Calculated properties

Formula & Case & Functional & Remark & Result \\
\hline
SiBr(NH$_{2}$)$_{3}$ + NH$_{3}$ → Si(NH$_{2}$)$_{4}$ + HBr (gas-phase protonolysis) & - & transition-state theory with Eckart tunneling on ωB97M-V//ωB97X-D3(BJ) & this method missed its lab check on rates & decadic logarithm of the fraction of reactive collisions in the infinite-pressure limit at 100 °C -12.3; decadic logarithm of the fraction of reactive collisions in the infinite-pressure limit at 200 °C -10.7; decadic logarithm of the fraction of reactive collisions in the infinite-pressure limit at 300 °C -9.7; decadic logarithm of the fraction of reactive collisions in the infinite-pressure limit at 400 °C -8.9 \\
MoO(CH$_{3}$O)Cl$_{3}$ + CH$_{3}$OH → MoO(CH$_{3}$O)$_{2}$Cl$_{2}$ + HCl (gas-phase protonolysis) & - & transition-state theory with Eckart tunneling on ωB97M-V//ωB97X-D3(BJ) & this method missed its lab check on rates & decadic logarithm of the fraction of reactive collisions in the infinite-pressure limit at 100 °C -5.4; decadic logarithm of the fraction of reactive collisions in the infinite-pressure limit at 200 °C -5.4; decadic logarithm of the fraction of reactive collisions in the infinite-pressure limit at 300 °C -5.4; decadic logarithm of the fraction of reactive collisions in the infinite-pressure limit at 400 °C -5.3 \\
gas-phase ligand exchange Hf(N(CH3)2)3Cp + SiH2Cl2 → Hf(N(CH3)2)2CpCl + SiH2ClN(CH3)2 & - & transition-state theory with Eckart tunneling on ωB97M-V//ωB97X-D3(BJ) & not checked against measurements; overstated, as the saddle lies below the reactants & decadic logarithm of the fraction of reactive collisions in the infinite-pressure limit at 100 °C -8.5; decadic logarithm of the fraction of reactive collisions in the infinite-pressure limit at 200 °C -8.5; decadic logarithm of the fraction of reactive collisions in the infinite-pressure limit at 300 °C -8.4; decadic logarithm of the fraction of reactive collisions in the infinite-pressure limit at 400 °C -8.3 \\
bimolecular gas-phase exchange MoOCl$_{4}$ + GeH$_{4}$ → MoH(O)Cl$_{3}$ + GeH$_{3}$Cl & - & transition-state theory with Eckart tunneling on ωB97M-V//ωB97X-D3(BJ) & not checked against measurements & decadic logarithm of the fraction of reactive collisions in the infinite-pressure limit at 100 °C -16.1; decadic logarithm of the fraction of reactive collisions in the infinite-pressure limit at 200 °C -13.5; decadic logarithm of the fraction of reactive collisions in the infinite-pressure limit at 300 °C -11.8; decadic logarithm of the fraction of reactive collisions in the infinite-pressure limit at 400 °C -10.6 \\
gas-phase protolysis Mo((CH3)3CN)2Cl2 + N2H4 → Mo((CH3)3CN)2(NH2NH)Cl + HCl & - & transition-state theory with Eckart tunneling on ωB97M-V//ωB97X-D3(BJ) & this method missed its lab check on rates & decadic logarithm of the fraction of reactive collisions in the infinite-pressure limit at 100 °C -8.3; decadic logarithm of the fraction of reactive collisions in the infinite-pressure limit at 200 °C -7.7; decadic logarithm of the fraction of reactive collisions in the infinite-pressure limit at 300 °C -7.3; decadic logarithm of the fraction of reactive collisions in the infinite-pressure limit at 400 °C -7.0 \\
gas-phase ligand exchange NbH3Cp2 + SiH2Cl2 → NbH2Cp2Cl + SiH3Cl & - & transition-state theory with Eckart tunneling on ωB97M-V//ωB97X-D3(BJ) & not checked against measurements; part of the path wasn't followed, so the barrier may be higher & decadic logarithm of the fraction of reactive collisions in the infinite-pressure limit at 100 °C -18.7; decadic logarithm of the fraction of reactive collisions in the infinite-pressure limit at 200 °C -15.9; decadic logarithm of the fraction of reactive collisions in the infinite-pressure limit at 300 °C -14.0; decadic logarithm of the fraction of reactive collisions in the infinite-pressure limit at 400 °C -12.7 \\
gas-phase protolysis Ir(EtCp)(CO)2 + HCOOH → Ir(HCOO)(CO)2 + EtCpH & EtCpH: 1-ethylcyclopentadiene & transition-state theory with Eckart tunneling on ωB97M-V//ωB97X-D3(BJ) & this method missed its lab check on rates; part of the path wasn't followed, so the barrier may be higher & decadic logarithm of the fraction of reactive collisions in the infinite-pressure limit at 100 °C -19.5; decadic logarithm of the fraction of reactive collisions in the infinite-pressure limit at 200 °C -16.7; decadic logarithm of the fraction of reactive collisions in the infinite-pressure limit at 300 °C -14.9; decadic logarithm of the fraction of reactive collisions in the infinite-pressure limit at 400 °C -13.5 \\
bimolecular gas-phase exchange SiH$_{2}$I$_{2}$ + Al(CH$_{3}$)$_{2}$Cl → SiHClI$_{2}$ + AlH(CH$_{3}$)$_{2}$ & - & transition-state theory with Eckart tunneling on ωB97M-V//ωB97X-D3(BJ) & not checked against measurements & decadic logarithm of the fraction of reactive collisions in the infinite-pressure limit at 100 °C -17.2; decadic logarithm of the fraction of reactive collisions in the infinite-pressure limit at 200 °C -14.8; decadic logarithm of the fraction of reactive collisions in the infinite-pressure limit at 300 °C -13.2; decadic logarithm of the fraction of reactive collisions in the infinite-pressure limit at 400 °C -12.1 \\
GeCl$_{3}$F + HF → GeCl$_{2}$F$_{2}$ + HCl (gas-phase protonolysis) & - & transition-state theory with Eckart tunneling on ωB97M-V//ωB97X-D3(BJ) & this method missed its lab check on rates & decadic logarithm of the fraction of reactive collisions in the infinite-pressure limit at 100 °C -17.9; decadic logarithm of the fraction of reactive collisions in the infinite-pressure limit at 200 °C -15.0; decadic logarithm of the fraction of reactive collisions in the infinite-pressure limit at 300 °C -13.1; decadic logarithm of the fraction of reactive collisions in the infinite-pressure limit at 400 °C -11.8 \\
bimolecular gas-phase exchange TaH$_{3}$I$_{2}$ + SiH$_{4}$ → TaH$_{4}$I + SiH$_{3}$I & - & transition-state theory with Eckart tunneling on ωB97M-V//ωB97X-D3(BJ) & not checked against measurements & decadic logarithm of the fraction of reactive collisions in the infinite-pressure limit at 100 °C -14.7; decadic logarithm of the fraction of reactive collisions in the infinite-pressure limit at 200 °C -12.0; decadic logarithm of the fraction of reactive collisions in the infinite-pressure limit at 300 °C -10.7; decadic logarithm of the fraction of reactive collisions in the infinite-pressure limit at 400 °C -9.9 \\
bimolecular gas-phase exchange MoH(O)$_{2}$Br + SiH$_{4}$ → MoH$_{2}$(O)$_{2}$ + SiH$_{3}$Br & - & transition-state theory with Eckart tunneling on ωB97M-V//ωB97X-D3(BJ) & not checked against measurements & decadic logarithm of the fraction of reactive collisions in the infinite-pressure limit at 100 °C -16.3; decadic logarithm of the fraction of reactive collisions in the infinite-pressure limit at 200 °C -13.7; decadic logarithm of the fraction of reactive collisions in the infinite-pressure limit at 300 °C -12.0; decadic logarithm of the fraction of reactive collisions in the infinite-pressure limit at 400 °C -10.8 \\
gas-phase silyl group transfer between BBr$_{3}$ and SiHCl$_{3}$ producing BBr$_{2}$SiCl$_{3}$ and HBr & - & transition-state theory with Eckart tunneling on ωB97M-V//ωB97X-D3(BJ) & not checked against measurements & decadic logarithm of the fraction of reactive collisions in the infinite-pressure limit at 100 °C -27.9; decadic logarithm of the fraction of reactive collisions in the infinite-pressure limit at 200 °C -23.2; decadic logarithm of the fraction of reactive collisions in the infinite-pressure limit at 300 °C -20.1; decadic logarithm of the fraction of reactive collisions in the infinite-pressure limit at 400 °C -17.9 \\
gas-phase protolysis Pt(CH3)2Cp(OH) + H2O → Pt(CH3)Cp(OH)2 + CH4 & - & transition-state theory with Eckart tunneling on ωB97M-V//ωB97X-D3(BJ) & this method missed its lab check on rates; part of the path wasn't followed, so the barrier may be higher & decadic logarithm of the fraction of reactive collisions in the infinite-pressure limit at 100 °C -29.2; decadic logarithm of the fraction of reactive collisions in the infinite-pressure limit at 200 °C -24.1; decadic logarithm of the fraction of reactive collisions in the infinite-pressure limit at 300 °C -20.7; decadic logarithm of the fraction of reactive collisions in the infinite-pressure limit at 400 °C -18.3 \\
protolytic ligand exchange Al(CH$_{3}$CH(CH$_{3}$)O)(CH$_{3}$)Cl + HCl → Al(CH$_{3}$CH(CH$_{3}$)O)Cl$_{2}$ + CH$_{4}$ in the gas phase & - & transition-state theory with Eckart tunneling on ωB97M-V//ωB97X-D3(BJ) & this method missed its lab check on rates & decadic logarithm of the fraction of reactive collisions in the infinite-pressure limit at 100 °C -6.9; decadic logarithm of the fraction of reactive collisions in the infinite-pressure limit at 200 °C -6.4; decadic logarithm of the fraction of reactive collisions in the infinite-pressure limit at 300 °C -6.0; decadic logarithm of the fraction of reactive collisions in the infinite-pressure limit at 400 °C -5.7 \\
gas-phase insertion MoH2(EtCp)2 + SiF2 → MoH(SiHF2)(EtCp)2 & - & transition-state theory with Eckart tunneling on ωB97M-V//ωB97X-D3(BJ) & this method missed its lab check on rates; part of the path wasn't followed, so the barrier may be higher; may be far slower at low pressure & decadic logarithm of the fraction of reactive collisions in the infinite-pressure limit at 100 °C -10.8; decadic logarithm of the fraction of reactive collisions in the infinite-pressure limit at 200 °C -9.7; decadic logarithm of the fraction of reactive collisions in the infinite-pressure limit at 300 °C -9.0; decadic logarithm of the fraction of reactive collisions in the infinite-pressure limit at 400 °C -8.5 \\
the gas-phase insertion SiH2Cl2 + SiHCl → SiH2ClSiHCl2 & - & transition-state theory with Eckart tunneling on ωB97M-V//ωB97X-D3(BJ) & this method missed its lab check on rates; overstated, as the saddle lies below the reactants; may be far slower at low pressure & decadic logarithm of the fraction of reactive collisions in the infinite-pressure limit at 100 °C -5.8; decadic logarithm of the fraction of reactive collisions in the infinite-pressure limit at 200 °C -5.6; decadic logarithm of the fraction of reactive collisions in the infinite-pressure limit at 300 °C -5.5; decadic logarithm of the fraction of reactive collisions in the infinite-pressure limit at 400 °C -5.4 \\
the gas-phase protolysis RuF5 + HI → RuF4I + HF & - & transition-state theory with Eckart tunneling on ωB97M-V//ωB97X-D3(BJ) & this method missed its lab check on rates; in ωB97M-V at 300 °C it's limited by collisions, so only an upper bound; overstated, as the saddle lies below the reactants & decadic logarithm of the fraction of reactive collisions in the infinite-pressure limit at 100 °C 0.0; decadic logarithm of the fraction of reactive collisions in the infinite-pressure limit at 200 °C 0.0; decadic logarithm of the fraction of reactive collisions in the infinite-pressure limit at 300 °C -0.1; decadic logarithm of the fraction of reactive collisions in the infinite-pressure limit at 400 °C -0.4 \\
bimolecular gas-phase exchange MoF$_{5}$ + SiCl$_{4}$ → MoClF$_{4}$ + SiCl$_{3}$F & - & transition-state theory with Eckart tunneling on ωB97M-V//ωB97X-D3(BJ) & not checked against measurements & decadic logarithm of the fraction of reactive collisions in the infinite-pressure limit at 100 °C -10.2; decadic logarithm of the fraction of reactive collisions in the infinite-pressure limit at 200 °C -9.2; decadic logarithm of the fraction of reactive collisions in the infinite-pressure limit at 300 °C -8.6; decadic logarithm of the fraction of reactive collisions in the infinite-pressure limit at 400 °C -8.1 \\
the gas-phase protolysis BI2CH3 + HI → BI3 + CH4 & - & transition-state theory with Eckart tunneling on ωB97M-V//ωB97X-D3(BJ) & this method missed its lab check on rates & decadic logarithm of the fraction of reactive collisions in the infinite-pressure limit at 100 °C -21.5; decadic logarithm of the fraction of reactive collisions in the infinite-pressure limit at 200 °C -18.0; decadic logarithm of the fraction of reactive collisions in the infinite-pressure limit at 300 °C -15.6; decadic logarithm of the fraction of reactive collisions in the infinite-pressure limit at 400 °C -14.0 \\
vapor-phase conversion of IrCl(CO)$_{3}$ into Ir(SiH$_{2}$Cl)Cl$_{2}$(CO)$_{3}$ via SiH$_{2}$Cl$_{2}$ oxidative addition & - & transition-state theory with Eckart tunneling on ωB97M-V//ωB97X-D3(BJ) & this method missed its lab check on rates; may be far slower at low pressure & decadic logarithm of the fraction of reactive collisions in the infinite-pressure limit at 100 °C -20.4; decadic logarithm of the fraction of reactive collisions in the infinite-pressure limit at 200 °C -17.4; decadic logarithm of the fraction of reactive collisions in the infinite-pressure limit at 300 °C -15.4; decadic logarithm of the fraction of reactive collisions in the infinite-pressure limit at 400 °C -13.9 \\
WCl$_{3}$F$_{2}$ + HF → WCl$_{2}$F$_{3}$ + HCl (gas-phase protonolysis) & - & transition-state theory with Eckart tunneling on ωB97M-V//ωB97X-D3(BJ) & this method missed its lab check on rates; overstated, as the saddle lies below the reactants; strong spin-orbit coupling is left out & decadic logarithm of the fraction of reactive collisions in the infinite-pressure limit at 100 °C -1.1; decadic logarithm of the fraction of reactive collisions in the infinite-pressure limit at 200 °C -1.8; decadic logarithm of the fraction of reactive collisions in the infinite-pressure limit at 300 °C -2.2; decadic logarithm of the fraction of reactive collisions in the infinite-pressure limit at 400 °C -2.4 \\
Nb(CH$_{3}$O)F$_{4}$ + CH$_{3}$OH → Nb(CH$_{3}$O)$_{2}$F$_{3}$ + HF (gas-phase protonolysis) & - & transition-state theory with Eckart tunneling on ωB97M-V//ωB97X-D3(BJ) & this method missed its lab check on rates; overstated, as the saddle lies below the reactants & decadic logarithm of the fraction of reactive collisions in the infinite-pressure limit at 100 °C -5.4; decadic logarithm of the fraction of reactive collisions in the infinite-pressure limit at 200 °C -5.5; decadic logarithm of the fraction of reactive collisions in the infinite-pressure limit at 300 °C -5.5; decadic logarithm of the fraction of reactive collisions in the infinite-pressure limit at 400 °C -5.4 \\
gas-phase reaction CoCp(CO)2 + SiH(OSiH3)3 → CoH(CO)2 + Si(OSiH3)3(cyclo[CHCHCHCHCH]) & second reactant: a molecular model of a hydride; surface modeled: silica & transition-state theory with Eckart tunneling on ωB97M-V//ωB97X-D3(BJ) & not checked against measurements; needs a change of spin, so may be far slower; another path, which needs no crossing of spins, may set the rate & log10 of the per-collision reaction probability at 100 °C for the triplet pathway in the high-pressure limit -23.8; log10 of the per-collision reaction probability at 200 °C for the triplet pathway in the high-pressure limit -20.0; log10 of the per-collision reaction probability at 300 °C for the triplet pathway in the high-pressure limit -17.5; log10 of the per-collision reaction probability at 400 °C for the triplet pathway in the high-pressure limit -15.8 \\
SiH(CH$_{3}$)$_{3}$ + PH$_{3}$ → CH$_{3}$SiH(CH$_{3}$)PH$_{2}$ + CH$_{4}$ (gas-phase protonolysis) & - & transition-state theory with Eckart tunneling on ωB97M-V//ωB97X-D3(BJ) & this method missed its lab check on rates & decadic logarithm of the fraction of reactive collisions in the infinite-pressure limit at 100 °C -43.3; decadic logarithm of the fraction of reactive collisions in the infinite-pressure limit at 200 °C -35.1; decadic logarithm of the fraction of reactive collisions in the infinite-pressure limit at 300 °C -29.7; decadic logarithm of the fraction of reactive collisions in the infinite-pressure limit at 400 °C -25.8 \\